Calculated properties

InGaZnO4 (amorphous), In atom (neighbours O at 2.13, 2.24, 2.27, 2.28 and 2.43 Å; nearest metal Ga at 2.98 Å; 2.12 Å from the defect) with the most spin in its sphere at an O vacancy (charge +1; the missing O was bonded to 1 In, 1 Ga and 1 Zn; nearest metals Ga at 1.8 Å, In at 2.1 Å, Zn at 2.7 Å, Zn at 3.0 Å and Ga at 3.4 Å) by r²SCAN (remark: a learned potential made the glass; this form is never the stable one in HSE06) => s-orbital spin population in the atom's PAW sphere 0.082 electrons, p contribution to the atom's net spin in its projector augmented-wave (PAW) sphere 0.058 electrons, d-projected spin population within the atomic PAW sphere 0.010 electrons
amorphous SiO2 surface at a coverage of 4.1 OH per nm², Mo atom (in a molecule with no bond to the surface; bonded to 12 C) of intact adsorbed Mo(C6H6)2, coverage 0.69 × 10¹⁴ cm⁻² by PBEsol ΔSCF on r2SCAN+rVV10 geometries (remark: its lab check passed, but had no case like this; one small patch, and a learned potential made the glass; the surface is metastable, as it has a lower form; its calibration, in a metal, may not carry over; less sure for a transition metal in a compound) => Mo 3d5/2 XPS peak position on a binding-energy scale zeroed at the adsorbate-free surface's vacuum level and calibrated with one measured line 232.74 eV
zinc-blende AlAs (F-43m), silver interstitial by HSE (remark: a lower state may be missing; this method missed its lab check) => highest stable charge state 1 e, minimum stable charge q_min 0.00 e
amorphous Ga-Zn mixed oxide with a molar Ga-to-Zn ratio of 1:2, Ga atom (neighbours O at 1.83, 1.86, 1.87 and 1.91 Å; nearest metal Zn at 2.84 Å; 3.62 Å from the defect) at an O vacancy (charge +1; the missing O was bonded to 1 Ga and 2 Zn; nearest metals Zn at 1.6 Å, Ga at 1.8 Å, Zn at 2.4 Å, Ga at 3.2 Å and Zn at 3.4 Å) by LAK on r2SCAN geometries (remark: a learned potential made the glass; this form is never the stable one in HSE06) => s-orbital spin population in the atom's PAW sphere -0.001 electrons, p contribution to the atom's net spin in its projector augmented-wave (PAW) sphere -0.001 electrons, d-projected spin population within the atomic PAW sphere 0.000 electrons
Ru(0001) surface with a 1/4 ML p(2×2) oxygen adlayer in hcp hollow sites, C atom (in C14H17Ru; bonded to H, 2 C and Ru; one of 7 alike) of the adsorbed product of the step Ru(EtCp)2 → C14H17Ru* + H* (Ru(EtCp)2 dissociates at a C-H bond of an ethyl's CH3), coverage 0.99 × 10¹⁴ cm⁻² by RPBE ΔSCF on r2SCAN+rVV10 geometries (remark: its lab check passed, but had no case like this; the product may have lower forms) => C 1s BE (vs. EF, one-point calibration to experiment) 284.37 eV
tetragonal (P42/nmc) ZrO2 with Sb on 6.25% of the cation sites and compensating vacancies on 1.56% of the O sites, stress-free, one quasi-random Zr30Sb2O63 cell by r²SCAN (remark: not checked against measurements) => shortest edge length of the pseudo-cubic unit cell 5.108 Å, second-longest pseudocubic lattice parameter 5.123 Å, longest pseudocubic lattice parameter 5.249 Å
amorphous In-Ga-Zn-O (In:Ga:Zn = 1:4:1), In atom (bonded to 6 O at 2.09 to 2.29 Å), pristine structure from quench run 2 by LAK on r2SCAN geometries (remark: such values missed their lab check, which had only other elements; a learned potential made the glass) => ¹¹⁵In nuclear quadrupole coupling constant (C_Q) -181 MHz
diamond cubic Si (Fd-3m), Zn on Si's site next to interstitial Fe, charge -1, spin 3/2, about C3v symmetry, nucleus: Si with 3 Si at 2.34 to 2.37 Å, 1 Zn at 2.42 Å and 1 Fe at 2.65 Å, 2.65 Å from the atom with the most spin, mean of 3 alike by DD-PBE0 on HSE06 geometries => N↑ − N↓ in the atom's Voronoi cell 0.042 electrons
monoclinic Ga2O3, tin–hydrogen complex (Sn_Ga–H_i), 0 charge state, 6-fold coordinated Ga site, Cs symmetry by PBEsol at r2SCAN's lattice => average distance between the defect H atom and 2 neighboring Ga atoms 1.715 Å
CaHg2 (P6/mmm), r2SCAN structure by GGA-PBEsol => ballistic conductance per unit area across the (0001) plane 0.505 ×10¹⁵ S/m², ballistic conductance per unit area across the (10-10) plane 0.448 ×10¹⁵ S/m², ballistic conductance per unit area across the (11-20) plane 0.456 ×10¹⁵ S/m², ballistic conductance per unit area across the (10-11) plane 0.519 ×10¹⁵ S/m²
cubic NiAl (Pm-3m), W dissolved, rich conditions defined by equilibrium with the elemental solids or by vacancy formation energies falling to zero, other intermetallic or compound phases disregarded by r²SCAN (remark: this method missed its lab check; this route is in doubt) => activation energy for Ni-vacancy-mediated diffusion at equilibrium under Ni-rich conditions, referenced to the most stable site 5.28 eV, Al-rich equilibrium activation enthalpy of diffusion via V_Ni, with its most stable site as the zero of energy 2.68 eV
wurtzite ZnO (P63mc), interstitial N, charge +1, Cs symmetry, local vibrational mode: the 2nd highest of 2, mostly of atoms other than the defect's N, in a phonon gap by r²SCAN (remark: its lab check passed, but had no case like this) => wave number within the harmonic approximation 348 cm⁻¹, harmonic frequency ω with an O atom 1.26 Å away from the defect's N labeled as ¹⁸O instead of ¹⁶O 332 cm⁻¹
HCOOH on a free-standing MoS2 monolayer, molecular adsorption, coverage 0.72 nm⁻² by r2SCAN+rVV10 => shortest donor-H-to-acceptor distance in O-H···S hydrogen bonds from the adsorbate 2.49 Å, largest change in C-O bond length on adsorption -0.006 Å, largest change in O-H bond length on adsorption 0.005 Å, largest change in C-H bond length on adsorption 0.001 Å
gas-phase dissociation SiMe(NMe2)2 → Si(NMe2)2 + CH3 by r2SCAN-D4//ωB97X-D3(BJ) (remark: not checked against measurements) => bond dissociation energy D_0 1.80 eV
CsCl-type RhAl(110) roughened by a half-monolayer strip of its own atoms between two straight steps, step edges separated by terraces of approximately 12.6 Å, cell area in the surface plane 75 Å² by r²SCAN (remark: not checked against measurements) => fraction of reflected electrons with conserved in-plane wavevector 0.63, electron interband reflection coefficient 0.13
a shorted capacitor of tetragonal (P4mm) PbTiO3 (001) between SrO-ended SrRuO3(001) electrodes, 17 cation planes thick, ending in TiO2, at -1% biaxial strain, cubic perovskite SrRuO3 strained to fit the film, abrupt single-domain model by PBEsol on r2SCAN+rVV10 geometries (remark: not checked against measurements; sensitive to spin; carriers spilled into the film in r2SCAN+rVV10, so barriers and fields reflect a pinned band edge, not the interface) => out-of-plane electric field Ez inside the film (negative if antiparallel to P) -4.6 MV/cm